DFT results

Task: estimate the r²SCAN result for rhombohedral strontium lead cadmium oxide SrPb2CdO6 (No. 146) (carriers: electrons, per-atom: 0.05).
Answer: superconducting temperature with 0.05 electrons per atom in r2SCAN 1.1 K, superconducting temperature by anisotropic theory with 0.05 electrons per atom in r2SCAN 1.2 K, electron-phonon coupling λ with 0.05 electrons per atom in r2SCAN 0.42 and logarithmic mean energy of the phonons that couple with 0.05 electrons per atom in r2SCAN 21.5 meV

Q: What does r²SCAN give for orthorhombic intermetallic RuOs3Al12 (No. 38) (carriers: electrons, per-atom: 0.05)?
A: The superconducting temperature with 0.05 electrons per atom in r2SCAN is 13.8 K, the superconducting temperature by anisotropic theory with 0.05 electrons per atom in r2SCAN is 13.5 K, the electron-phonon coupling λ with 0.05 electrons per atom in r2SCAN is 1.08 and the logarithmic mean energy of the phonons that couple with 0.05 electrons per atom in r2SCAN is 15.0 meV.

Task: estimate the r²SCAN result for trigonal platinum tin sulfide PtSn3S8 (No. 164) (carriers: electrons, per-atom: 0.05).
Answer: superconducting temperature with 0.05 electrons per atom in r2SCAN 19.0 K, superconducting temperature by anisotropic theory with 0.05 electrons per atom in r2SCAN 21.9 K, electron-phonon coupling λ with 0.05 electrons per atom in r2SCAN 1.14 and logarithmic mean energy of the phonons that couple with 0.05 electrons per atom in r2SCAN 18.5 meV

Q: What does r²SCAN give for trigonal hafnium tin sulfide HfSnS4 (No. 164) (carriers: electrons, per-atom: 0.05)?
A: The superconducting temperature with 0.05 electrons per atom in r2SCAN is 0.0 K, the superconducting temperature by anisotropic theory with 0.05 electrons per atom in r2SCAN is 0.1 K, the electron-phonon coupling λ with 0.05 electrons per atom in r2SCAN is 0.29 and the logarithmic mean energy of the phonons that couple with 0.05 electrons per atom in r2SCAN is 20.6 meV.

Q: What does r²SCAN give for 4H-SnS2 (carriers: electrons, per-atom: 0.05)?
A: The superconducting temperature with 0.05 electrons per atom in r2SCAN is 8.9 K, the superconducting temperature by anisotropic theory with 0.05 electrons per atom in r2SCAN is 8.8 K, the electron-phonon coupling λ with 0.05 electrons per atom in r2SCAN is 0.73 and the logarithmic mean energy of the phonons that couple with 0.05 electrons per atom in r2SCAN is 20.5 meV.

Task: estimate the r²SCAN result for beta-GaS (No. 194) (carriers: electrons, per-atom: 0.05).
Answer: superconducting temperature with 0.05 electrons per atom in r2SCAN 4.5 K, superconducting temperature by anisotropic theory with 0.05 electrons per atom in r2SCAN 4.6 K, electron-phonon coupling λ with 0.05 electrons per atom in r2SCAN 0.65 and logarithmic mean energy of the phonons that couple with 0.05 electrons per atom in r2SCAN 15.4 meV

Q: What does r²SCAN give for Ca2HgAs2 (Cmc21) (carriers: electrons, per-atom: 0.05)?
A: The superconducting temperature with 0.05 electrons per atom in r2SCAN is 3.6 K, the superconducting temperature by anisotropic theory with 0.05 electrons per atom in r2SCAN is 3.9 K, the electron-phonon coupling λ with 0.05 electrons per atom in r2SCAN is 0.82 and the logarithmic mean energy of the phonons that couple with 0.05 electrons per atom in r2SCAN is 6.8 meV.

Task: estimate the r²SCAN result for tetragonal NdDyBiO4Cl (No. 99) (carriers: electrons, per-atom: 0.05).
Answer: superconducting temperature with 0.05 electrons per atom in r2SCAN 2.7 K, superconducting temperature by anisotropic theory with 0.05 electrons per atom in r2SCAN 2.7 K, electron-phonon coupling λ with 0.05 electrons per atom in r2SCAN 0.56 and logarithmic mean energy of the phonons that couple with 0.05 electrons per atom in r2SCAN 16.2 meV

Q: What does r²SCAN give for monoclinic lithium magnesium indium sulfide LiMg2InS4 (No. 10) (carriers: electrons, per-atom: 0.05)?
A: The superconducting temperature with 0.05 electrons per atom in r2SCAN is 0.1 K, the superconducting temperature by anisotropic theory with 0.05 electrons per atom in r2SCAN is 0.1 K, the electron-phonon coupling λ with 0.05 electrons per atom in r2SCAN is 0.30 and the logarithmic mean energy of the phonons that couple with 0.05 electrons per atom in r2SCAN is 24.0 meV.

Task: estimate the r²SCAN result for orthorhombic Na2CaTa2Nb2O8 (No. 38) (carriers: electrons, per-atom: 0.05).
Answer: superconducting temperature with 0.05 electrons per atom in r2SCAN 10.9 K, superconducting temperature by anisotropic theory with 0.05 electrons per atom in r2SCAN 11.5 K, electron-phonon coupling λ with 0.05 electrons per atom in r2SCAN 0.92 and logarithmic mean energy of the phonons that couple with 0.05 electrons per atom in r2SCAN 15.9 meV